Within DFT-HSE06, a Zr dopant on a Cd site (ZrCd) in ordered Mg0.75Cd0.25Te (P-43m, No. 215) (an ordered alloy) is found to have a shortest Zr–Te bond length, q = +2 of 2.75 Å, a displacement of Zr from the lattice site in charge state +2 of 0.01 Å, a shortest Zr–Te bond length, q = 0 of 2.87 Å and a displacement of Zr from the lattice site in charge state 0 of 0.00 Å.